1. WMoN2 in Pmm2: DFT (LDA) (remark: doubtful: it includes the strain energy of another functional's geometry) energy of formation -0.65 eV per atom